First-principles data

When a slab model of the orthorhombic Pbcn Hf0.5Zr0.5O2 (011) surface (free-standing, 12 cation layers) (Miller indices referred to a 4.9 × 5.7 × 5.2 Å cell, alternating Hf and Zr planes, clean surface) is calculated with r2SCAN+rVV10 (remark: not checked against measurements; the k-mesh can miss a band edge), the χ (from bulk CBM, face with higher E_vac) is 2.86 eV and the electron affinity measured from the bulk EC to the lower of the two surface vacuum levels is 2.46 eV.
When a slab model of the orthorhombic Pbcn HfO2 (101) surface (free-standing, 8 cation layers) (orientation given in the axes of a 4.9 × 5.7 × 5.2 Å cell, both faces clean) is calculated with one-shot HSE06 on r2SCAN+rVV10 orbitals and geometries (remark: not checked against measurements; the k-mesh can miss a band edge), the E_vac − E_CBM(bulk) averaged over both faces is 1.35 eV.
We ran r2SCAN+rVV10 on a freestanding (001)-oriented tetragonal ZrO2 (P42/nmc) thin film with a thickness of 6 cation layers (indexed in a 3.6 × 3.6 × 5.2 Å basis, double-sided replacement of oxygen with NH, 1 per side per 26 Å² cell) (remark: not checked against measurements; sensitive to the arrangement of H; the k-mesh can miss a band edge) and found that its E_vac − E_CBM(bulk) averaged over both faces is 2.55 eV.